clean wurtzite ZnO(10$\bar{1}$0), surface Zn atom (bonded to 3 O, and to Cl of the adsorbate; level with the adsorbate-free surface's top heavy atom; one of 2 alike) beside intact adsorbed HfCl4, surface concentration Γ = 0.75 nm⁻² by PBEsol ΔSCF on r2SCAN+rVV10 geometries (remark: its lab check passed, but had no case like this) => E$_B$(Zn 2p3/2) − E$_B$(substrate Zn 2p3/2) 0.33 eV